Q: What does harmonic transition-state theory on optB88-vdW//rev-vdW-DF2 give for the reaction Rh(acac)3* → Rh(CH3C(O)CHC(CH2)O)(acac)2* + H* on Rh(111) precovered with 7.6 H per nm² (1.57 nm² cell, acac: acetylacetonate) (remark: the same calculation in rev-vdW-DF2 missed its lab check on clean surfaces' barriers; any barrier to entering the layer is left out; may be too fast, as any rise to the separated fragments isn't counted)?
A: The log10 of the reaction probability per collision from the gas (300 °C, if the layer doesn't block it) is 0.0.

Q: What does harmonic transition-state theory on optB88-vdW//rev-vdW-DF2 give for the reaction Mo(CH2CHCH2)Cp(CO)2* → Mo(cyclo[CCHCHCHCH])(CH2CHCH2)(CO)2* + H* on Mo(110) precovered with 1.7 CH2CHCH2 per nm² (1.75 nm² cell) (remark: the same calculation in rev-vdW-DF2 missed its lab check on clean surfaces' barriers; may be too fast, as any rise to the separated fragments isn't counted)?
A: The log10 of the reaction probability per collision from the gas (300 °C, if the layer doesn't block it) is 0.0.

Q: What does harmonic transition-state theory on optB88-vdW//rev-vdW-DF2 give for the reaction AlH3(N(CH3)3)* → AlH2(N(CH3)3)* + H* on Ru(0001) precovered with 13.8 Al per nm² (1.02 nm² cell) (remark: the same calculation in rev-vdW-DF2 missed its lab check on clean surfaces' barriers; the surface itself rearranges; no saddle, as the path falls straight to the products; may be too fast, as any rise to the separated fragments isn't counted; further bonds break past the saddle)?
A: The log10 of the reaction probability per collision from the gas (300 °C) is 0.0.

Task: estimate the harmonic transition-state theory on RPBE//rev-vdW-DF2 result for the reaction Pt(MeCp)(CH3)3* → Pt(MeCp)(CH3)2* + CH3* on Si-terminated PtSi(011) (axes b < a < c) precovered with 3.8 N(CH3)2 per nm² (1.58 nm² cell) (remark: may be too fast, as any rise to the separated fragments isn't counted).
Answer: log10 of the reaction probability per collision from the gas (300 °C, if the layer doesn't block it) -23.6

Task: estimate the harmonic transition-state theory on r²SCAN+rVV10//rev-vdW-DF2 result for the elementary step NH3* → NH2* + H* on EtCp-covered Ir(111) (1.2 EtCp nm⁻²) (1.61 nm² cell) (remark: the same calculation in rev-vdW-DF2 missed its lab check on clean surfaces' barriers; any barrier to entering the layer is left out).
Answer: log10 of the reaction probability per collision from the gas (300 °C, if the layer doesn't block it) -2.9

Task: estimate the harmonic transition-state theory on rev-vdW-DF2 result for HCl* → Cl* + H* on Si-terminated tetragonal MoSi2(112) with 9.7 preadsorbed N atoms per nm² (1.24 nm² cell) (remark: this method missed its lab check on clean surfaces' barriers; the layer has a lower arrangement that the search missed; the barrier may be too high, as the path starts above the reactants' lowest state; the surface itself rearranges; may include a further rebuilding of the surface).
Answer: log10 of the reaction probability per collision from the gas (300 °C, if the layer doesn't block it) -2.9

Task: estimate the harmonic transition-state theory on RPBE//rev-vdW-DF2 result for the reaction Al(CH3)3* → Al(CH3)2* + CH3* on Al/Ni-terminated NiAl(110) precovered with 4.3 CO per nm² (0.94 nm² cell) (remark: may be too fast, as any rise to the separated fragments isn't counted).
Answer: log10 of the reaction probability per collision from the gas (300 °C, if the layer doesn't block it) -11.1

Q: What does harmonic transition-state theory on r²SCAN+rVV10//rev-vdW-DF2 give for the reaction Cu(P(CH3)3)(acac)* → Cu(acac)* + P(CH3)3* on Al-terminated θ-CuAl2(001) (acac: acetylacetonate) (remark: the same calculation in rev-vdW-DF2 missed its lab check on barriers; the barrier may be far too high, as the path may not begin at the reactant's lowest pose)?
A: The log10 of the reaction probability per collision from the gas (300 °C) is 0.0.